Relaxed structures from a DFT study of these cases:
- tetrakis(ethylmethylamido)hafnium adsorbed on a disordered RuO2 layer on Ru(0001), with 3.8 OH per nm² (a model of ruthenium's native oxide)
- the reaction Hf(NEtMe)4 → C12H31HfN4* + H* (by C-H scission; Hf(NEtMe)4 = tetrakis(ethylmethylamido)hafnium) on a disordered RuO2 layer on Ru(0001), with 3.8 OH per nm² (a model of ruthenium's native oxide)
- the reaction O-H* + Hf(NEtMe)4 → O-Hf(NEtMe)3* + HNEtMe (Hf(NEtMe)4 = tetrakis(ethylmethylamido)hafnium) on a disordered RuO2 layer on Ru(0001), with 3.8 OH per nm² (a model of ruthenium's native oxide)

They can include metastable forms and reference structures, such as a clean host or a free molecule. Learned potentials proposed many of the starting structures, and made any amorphous part.

A slab (C12H38HfN4O35Ru91, net moment 7.7 μB), relaxed in r2SCAN+rVV10 with the first 25 atoms held:
181
Lattice="13.485 0 0 -6.7425 11.6784 0 0 0 32.5" pbc="T T F"
Ru 1.348 0.779 6
Ru 4.045 0.779 6
Ru 6.742 0.779 6
Ru 9.44 0.779 6
Ru 12.136 0.779 6
Ru 0 3.114 6
Ru 2.697 3.114 6
Ru 5.394 3.114 6
Ru 8.091 3.114 6
Ru 10.788 3.114 6
Ru -1.348 5.45 6
Ru 1.348 5.45 6
Ru 4.045 5.45 6
Ru 6.742 5.45 6
Ru 9.44 5.45 6
Ru -2.697 7.786 6
Ru 0 7.786 6
Ru 2.697 7.786 6
Ru 5.394 7.786 6
Ru 8.091 7.786 6
Ru -4.045 10.121 6
Ru -1.348 10.121 6
Ru 1.348 10.121 6
Ru 4.045 10.121 6
Ru 6.742 10.121 6
Ru 5.389 1.558 8.03
Ru 1.343 3.893 8.034
Ru 6.75 3.879 8.041
Ru 9.431 3.88 8.016
Ru -2.675 6.226 8.019
Ru -0.023 6.242 8.035
Ru 2.725 6.239 8.05
Ru 8.08 6.246 8.035
Ru -4.046 8.548 8.043
Ru -1.348 8.57 8.044
Ru 1.352 8.567 8.037
Ru 6.742 8.561 8.023
Ru -5.375 10.917 8.037
Ru -2.705 10.892 8.04
Ru 0.004 1.544 8.068
Ru 8.1 1.541 8.072
Ru 10.783 1.535 8.077
Ru 2.676 1.57 8.075
Ru -1.357 3.895 8.062
Ru 4.037 3.901 8.06
Ru 5.398 6.221 8.058
Ru 4.071 8.591 8.071
Ru -0.005 10.893 8.065
Ru 2.711 10.883 8.095
Ru 5.394 10.918 8.073
Ru 9.438 5.43 10.015
Ru 1.338 5.521 10.027
Ru 6.694 0.754 10.119
Ru 4.048 0.864 10.111
Ru 8.103 3.046 10.119
Ru 5.391 3.094 10.093
Ru 10.73 3.085 10.064
Ru -0.031 3.18 10.082
Ru 6.761 5.391 10.085
Ru 4.091 5.457 10.147
Ru -2.698 7.728 10.084
Ru -0.021 7.797 10.111
Ru 2.769 7.789 10.109
Ru 8.155 7.777 10.134
Ru 1.243 10.024 10.149
Ru -3.991 10.061 10.108
Ru 6.829 10.257 10.065
Ru 1.319 0.833 10.193
Ru 12.183 0.823 10.202
Ru 9.43 0.861 10.22
Ru 2.623 3.17 10.163
Ru -1.311 5.449 10.194
Ru 5.414 7.698 10.158
Ru -1.311 10.131 10.151
Ru 4.247 10.059 10.274
O 2.593 10.743 11.392
O -0.668 4.226 11.775
O -2.79 9.818 11.834
O 9 2.178 11.866
O 9.488 5.057 11.913
O 4.02 1.29 11.989
O 1.152 6.032 11.988
O 6.637 0.615 12.072
O 2.279 3.42 12.128
O 6.742 4.996 12.077
O 5.624 7.431 12.083
O 2.968 7.897 12.093
O 1.303 0.999 12.225
O 11.946 1.146 12.204
O 8.42 7.617 12.159
Ru 6.8 8.94 12.238
O 5.068 9.975 12.189
Ru 4.165 3.229 12.382
O 4.114 5.262 12.374
Ru 6.503 11.385 12.383
Ru -3.919 11.498 12.351
Ru 7.051 2.482 12.528
Ru -3.036 7.964 12.641
Ru -2.193 5.432 12.722
Ru -0.316 7.431 12.653
Ru 1.667 9.314 12.653
Ru -0.857 10.391 12.745
O -5.422 10.264 12.903
Ru 0.829 4.479 13.141
Ru 8.166 5.782 13.151
Ru 2.614 6.377 13.253
Ru 5.723 5.996 13.461
O 5.456 2.65 13.584
O 10.944 3.713 13.593
O -1.458 8.657 13.576
O 8.046 3.849 13.763
O -0.564 5.784 13.779
O -3.464 6.443 13.814
O 1.235 7.778 13.815
O 0.718 10.512 13.755
O -2.45 11.253 13.855
H 4.58 0.485 14.039
Ru 11.95 2.047 13.957
Ru 9.459 2.526 14.044
O 0.067 2.986 13.992
H 3.546 10.44 14.051
H 7.763 0.488 14.25
O 13.036 0.341 14.416
O 10.443 0.901 14.447
O 7.169 6.877 14.37
O 4.203 6.86 14.498
O 2.234 4.822 14.598
H 4.802 9.337 14.559
H 5.727 3.885 14.708
O 7.976 1.267 14.813
H 3.149 8.927 14.944
C 3.845 9.776 14.867
H 5.694 11.455 14.934
O 5.583 4.812 14.971
H 4.165 6.249 15.254
H 1.775 5.151 15.382
H -2.583 5.22 15.554
H -0.966 10.54 15.8
H 6.195 0.564 16.007
H 11.748 2.754 15.999
H 0.893 8.919 15.999
N 9.638 2.786 16.061
H 6.338 9.081 16.081
N 3.917 10.495 16.124
Hf 9.368 0.441 16.293
H 8.49 4.581 16.261
H 7.581 3.083 16.391
C -2.317 4.78 16.511
C -0.504 11.263 16.487
C 10.932 3.28 16.551
C 8.53 3.556 16.64
H -1.261 4.99 16.698
N 0.889 10.897 16.684
C 1.026 9.48 16.939
C 6.044 9.546 17.025
H 4.099 8.644 17.096
H 6.518 10.529 17.082
C 4.526 9.659 17.153
H -2.899 5.279 17.288
H 2.009 9.246 17.341
H -2.375 11.517 17.516
H 11.049 2.921 17.58
H 0.262 9.115 17.635
H 8.646 3.587 17.729
H 6.447 8.923 17.827
C -1.336 11.303 17.773
H 4.264 10.051 18.138
H 11.817 0.594 18.258
N 9.726 0.772 18.302
H -1.315 10.351 18.305
H 5.759 0.403 18.451
H 7.758 1.402 18.558
C 11.008 0.775 18.97
C 8.631 1.157 19.175
H 11.202 1.741 19.464
H 1.192 10.847 19.631
H 11.082 0.003 19.749
H 8.892 2.079 19.721
C 8.231 0.071 20.169
H 7.39 0.402 20.783
H 2.312 11.498 20.838
